First-principles data

| Compound | System | Functional | Remark | Result |
|---|---|---|---|---|
| amorphous indium gallium zinc oxide with an atomic ratio of In:Ga:Zn = 2:3:1 | In atom (with a share of the trapped electrons; neighbours O at 2.16, 2.21 and 2.33 Å; H at 1.91 Å; nearest metal Ga at 2.55 Å; 1.74 Å from the defect) at an O vacancy holding one H (charge -1; as H on metal; the missing O was bonded to 2 In, 1 Ga and 1 Zn; nearest metals In at 1.7 Å, Zn at 2.2 Å, Ga at 2.3 Å, In at 3.1 Å and Ga at 3.4 Å) | HSE06 ΔSCF on r2SCAN geometries | not checked against measurements; a learned potential made the glass; it may ionize in a larger cell; metals trap two of the electrons, and in HSE06 such forms are almost never as stable as charge +1; without the cell's charged background, about 0.2 eV higher per unit of positive charge | In 3d core-level shift (CLS) from the mean In binding energy in the pristine film -0.45 eV |
| reaction MoH2Cp2* → MoHCp2* + H* on Mo(110) | - | harmonic transition-state theory on r2SCAN+rVV10//rev-vdW-DF2 | the same calculation in rev-vdW-DF2 missed its lab check on barriers; it probably has a faster way to split | log₁₀ of the surface reaction probability per collision from the gas phase at 300 °C 0.0 |